Computed values

Compound	Space group	System	Theory	Near-Fermi-level density of states (DOS, window half-width ≈ 0.4 eV) [states/eV per atom]
Hf3Zr2N5	C2/m	Sc on the Zr site, 1 in 6	DFT (PBE)	0.308